Calculated properties

Compound & Space group & Case & Functional & Remark & Average transverse strain [%] \\
\hline
CoNi3 & R-3m & -0.5% uniaxial strain along [0001] & GGA-PBEsol & - & 0.105 \\
Sc4GeAlC2 & P-6m2 & -3% uniaxial strain along [0001] & GGA-PBE & - & 0.526 \\
rhombohedral PbCdSeTe & R3m, no. 160 & uniaxial [11$\bar{2}$0] strain of -3% & r²SCAN & - & 1.044 \\
alpha-cristobalite SiO$_{2}$ & P4$_{3}$2$_{1}$2, no. 96 & uniaxial [110] strain of +2% & GGA-PBE & - & 0.026 \\
tetragonal PbSnO$_{2}$ & P4mm, no. 99 & uniaxial [001] strain of +2% & PBE+D3(BJ) & - & -0.209 \\
tetragonal Ba$_{2}$F$_{2}$ClI & P4mm, no. 99 & uniaxial [110] strain of +1% & GGA-PBEsol & - & -0.350 \\
tetragonal TiMoN & I$\bar{4}$m2, no. 119 & uniaxial [001] strain of +1% & GGA-PBEsol & - & -0.236 \\
rhombohedral Mo$_{3}$Cr$_{3}$Si$_{2}$ & R32, no. 155 & uniaxial [0001] strain of -1.5% & GGA-PBEsol & - & 0.435 \\
trigonal ordered MoS$_{1.5}$Te$_{0.5}$ & P3m1, no. 156 & uniaxial [0001] strain of +1.5% & PBE+D3(BJ) & - & -0.067 \\
tetragonal In$_{5}$GaP$_{6}$ & P$\bar{4}$m2, no. 115 & uniaxial [001] strain of +2% & GGA-PBEsol & - & -0.675 \\
hexagonal TaMo$_{3}$As$_{4}$ & P$\bar{6}$m2, no. 187 & uniaxial [0001] strain of -1% & GGA-PBE & - & 0.401 \\
YScN2 & P4/mmm & -1% uniaxial strain along [110] & GGA-PBEsol & - & 0.202 \\
trigonal ScGe$_{2}$SbTe$_{5}$ & P3m1, no. 156 & uniaxial [11$\bar{2}$0] strain of +2.4% & rev-vdW-DF2 & - & -0.650 \\
monoclinic ordered Hf$_{0.5}$Ti$_{0.5}$O$_{2}$ & Pc, no. 7 & uniaxial [010] strain of +3.6% & GGA-PBE & - & -1.194 \\
hexagonal BN & - & uniaxial [1$\bar{1}$00] strain of -0.8% & rev-vdW-DF2 & - & 0.069 \\
tetragonal Ti$_{2}$Nb$_{2}$Co$_{5}$Ni & P4/mmm, no. 123 & uniaxial [110] strain of +1.5% & GGA-PBE & - & -0.474 \\
rhombohedral Hf$_{4}$ZrC$_{4}$O & R3m, no. 160 & uniaxial [1$\bar{1}$00] strain of +1.6% & GGA-PBE & - & -0.330 \\
hexagonal ZrMoN$_{2}$ & P$\bar{6}$m2, no. 187 & uniaxial [1$\bar{1}$00] strain of -1% & GGA-PBE & - & 0.317 \\
rhombohedral TlSbPF & R3m, no. 160 & uniaxial [1$\bar{1}$00] strain of -1.5% & rev-vdW-DF2 & - & 0.736 \\
CdH2O2 & P-3m1 & +1.5% uniaxial strain along [11-20] & r²SCAN+rVV10 & - & -0.510 \\
tetragonal NiCu$_{8}$Sb$_{3}$ & I$\bar{4}$m2, no. 119 & uniaxial [001] strain of +0.5% & GGA-PBEsol & - & -0.173 \\
CuAu-ordered Ga$_{0.5}$Al$_{0.5}$N & - & uniaxial [001] strain of -1.5% & GGA-PBE & - & 0.522 \\
rhombohedral BiSbSeTe$_{2}$ & R3m, no. 160 & uniaxial [0001] strain of -2.4% & PBE+D3(BJ) & - & 0.705 \\
InGaS2 & P-6m2 & +1.5% uniaxial strain along [0001] & PBE+D3(BJ) & - & -0.129 \\
tetragonal RbGaCuN$_{2}$ & P$\bar{4}$m2, no. 115 & uniaxial [001] strain of +3% & LDA & doubtful & -0.788 \\
tetragonal Nb$_{2}$RuCu & P4/mmm, no. 123 & uniaxial [001] strain of -1% & r²SCAN & - & 0.415 \\
Zr3CN & R-3 & -0.8% uniaxial strain along [0001] & r²SCAN & - & 0.192 \\
Cd3MgSe3Te & P3m1 & +1.5% uniaxial strain along [11-20] & GGA-PBEsol & - & -0.548 \\
trigonal Li$_{2}$MnF$_{6}$ & P$\bar{3}$1c, no. 163 & uniaxial [0001] strain of +4.5% & GGA-PBE & - & -0.650 \\
rhombohedral LaYAl$_{2}$O$_{6}$ & R32, no. 155 & uniaxial [0001] strain of -2.4% & GGA-PBE & - & 0.444 \\
hexagonal ZrNiCu & P$\bar{6}$2m, no. 189 & uniaxial [1$\bar{1}$00] strain of +1.5% & GGA-PBE & - & -0.609 \\
trigonal ordered W$_{0.5}$Mo$_{0.5}$Al$_{5}$ & P312, no. 149 & uniaxial [1$\bar{1}$00] strain of -0.5% & GGA-PBE & - & 0.101 \\